Calculated properties

Ir(hfac)(CO)2 adsorbed on Ir(211) precovered with 7.7 CO per nm², 1.82 nm² cell, hfac: hexafluoroacetylacetonate; rev-vdW-DF2 (remark: it may split as it lands); net Bader charge of the adsorbate: -0.66 e; adsorption-induced work function shift Δφ: 0.05 eV; highest harmonic wavenumber of the adsorbate: 3065 1/cm
TiSi2 (titanium disilicide) (space group Fddd), fluorine atoms randomly occupying silicon lattice sites, c = 2.9/100 per lattice site, or 4% relative to Si sites only, static ions, directional average; r²SCAN + Kubo-Greenwood on PBEsol geometries; electrical resistivity in the T → 0 limit: 82.6 micro-ohm cm; residual resistivity per unit defect concentration: 29 μΩ cm per % of sites